DD-r2SCAN run on wurtzite AlN [P63mc], Si on N's site, net spin 2 μB at charge +1 and 1 μB at charge 0 finished: transition level ε(1+/0) measured from the VBM = 2.77 eV, transition level ε(1+/0) measured down from the CBM = 3.87 eV; vs observed: AlN (P63mc): defect level below the conduction band 62 meV (for Si, donor), defect level below the conduction band 250 meV (for Si, donor)
DD-r2SCAN run on cubic boron arsenide, (Hᵢ–C_As) defect complex, most stable geometry for each charge state (remark: not checked against measurements) finished: transition level ε(0/1-) measured from the VBM = 1.10 eV, pressure coefficient of the (0/-1) charge transition level with respect to the valence band edge = 9 meV/GPa, pressure coefficient of EC − ε(0/-1) = -16 meV/GPa
dielectric-dependent range-separated hybrid r2SCAN run on 4% biaxially tensile-strained free-standing ML 2H-WSe₂ containing one Re_W defect (remark: depends on the cell's size; a charge is only barely stable; such values missed their lab check) finished: transition level ε(0/1-) measured from the VBM = 1.86 eV, transition level ε(0/1-) measured down from the CBM = 0.09 eV, ε(0/-1) − E_vac = -3.99 eV
HSE06 run on an adatom of O on free-standing monolayer GaSe (remark: the same atoms are lower as another defect; such values missed their lab check) finished: transition level ε(0/1-) measured from the VBM = 3.11 eV, transition level ε(0/1-) measured down from the CBM = -0.26 eV, ε(0/-1) − E_vac = -3.21 eV, transition level ε(1-/2-) measured from the VBM = 3.19 eV, transition level ε(1-/2-) measured down from the CBM = -0.34 eV, ε(-1/-2) − E_vac = -3.12 eV
DD-r2SCAN run on quartz (silica) [P3₂21], Bi_Si defect, most stable geometry for each charge state (remark: not checked against measurements) finished: transition level ε(1+/0) measured from the VBM = 3.82 eV, pressure coefficient of the (+1/0) charge transition level with respect to the valence band edge = 101 meV/GPa, pressure coefficient of EC − ε(+1/0) = 28 meV/GPa
HSE06 run on α-Ga2O3 [R-3c], Na on Ga's site (remark: the host's gap may be too narrow) finished: transition level ε(4+/2+) measured from the VBM = 0.41 eV, transition level ε(4+/2+) measured down from the CBM = 4.23 eV
rev-vdW-DF2 run on vacancy of Pd in free-standing monolayer PdSe2 (pentagonal) (remark: such values missed their lab check) finished: transition level ε(1-/2-) measured from the VBM = 2.05 eV, transition level ε(1-/2-) measured down from the CBM = -0.65 eV, ε(-1/-2) − E_vac = -3.55 eV
DD-r2SCAN run on silicon (Si), (V_Si–Te_Si) defect complex, spin magnetic moments of 2 and 1 μB in charge states 0 and -1, respectively (remark: the spin is unsure) finished: transition level ε(0/1-) measured from the VBM = 0.96 eV, transition level ε(0/1-) measured down from the CBM = 0.18 eV